Computed values

At the r²SCAN-L level, the Sb_Hg defect in coloradoite (mercury telluride) (25% Sb-doped) shows a reflectivity at 589 nm of 34.50 %, a n(589 nm) of 2.629 and a 193 nm extinction coefficient of 1.752. At the TPSS level, Pt₄Bi₃SbAs₄ (No. 146) shows a reflectivity at 589 nm of 59.01 %, a n(589 nm) of 4.383, a 589 nm extinction coefficient of 3.715, a n(193 nm) of 1.294 and a 193 nm extinction coefficient of 2.304. According to rev-vdW-DF2, ZrW₂MoSe₈ (No. 25) has a reflectivity at 589 nm of 40.74 %, a n(589 nm) of 4.316, a 589 nm extinction coefficient of 0.935, a n(193 nm) of 1.648 and a 193 nm extinction coefficient of 2.223. At the rev-vdW-DF2 level, the B_O defect in O1-nickel dioxide (No. 164) (1/18 substitution) shows a reflectivity at 589 nm of 44.98 %, a n(589 nm) of 3.453, a 589 nm extinction coefficient of 2.297, a n(193 nm) of 1.080 and a 193 nm extinction coefficient of 1.303. According to MS-PBEl, InAg₆Ga (No. 123) has a reflectivity at 589 nm of 86.12 %, a 589 nm extinction coefficient of 4.209 and a n(193 nm) of 1.103. At the GGA-PBEsol level, RuAl2 (I4/mmm) shows a reflectivity at 589 nm of 45.32 %, a n(589 nm) of 4.871, a n(193 nm) of 2.059 and a 193 nm extinction coefficient of 3.099. According to GGA-PBEsol, V₄Mn₇NiGa₄ (No. 215) (remark: doubtful) has a reflectivity at 589 nm of 62.28 %, a n(589 nm) of 5.054, a 589 nm extinction coefficient of 4.116, a n(193 nm) of 1.300 and a 193 nm extinction coefficient of 2.005. According to DFT-LDA, Sn₄Ge₆S₂Te₅Se₃ (No. 6) has a reflectivity at 589 nm of 71.27 %, a n(589 nm) of 4.260, a 589 nm extinction coefficient of 5.625, a n(193 nm) of 1.109 and a 193 nm extinction coefficient of 2.062. At the r²SCAN level, Mg₃Y₃PtCu₂ (No. 189) shows a reflectivity at 589 nm of 63.73 %, a n(589 nm) of 1.954, a 589 nm extinction coefficient of 3.581, a n(193 nm) of 1.236 and a 193 nm extinction coefficient of 1.885. At the r²SCAN level, BaPtAuBiSb (No. 11) shows a reflectivity at 589 nm of 47.07 %, a n(589 nm) of 2.899, a 589 nm extinction coefficient of 2.589, a n(193 nm) of 1.417 and a 193 nm extinction coefficient of 1.933. According to GGA-PBEsol, SnGe₂Si₂C (No. 8) has a reflectivity at 589 nm of 42.35 %, a n(589 nm) of 4.239, a 589 nm extinction coefficient of 1.402, a n(193 nm) of 0.975 and a 193 nm extinction coefficient of 2.637. According to r²SCAN, SrAu₃Ga (No. 129) has a reflectivity at 589 nm of 60.21 %, a n(589 nm) of 2.150, a 589 nm extinction coefficient of 3.420 and a 193 nm extinction coefficient of 1.449.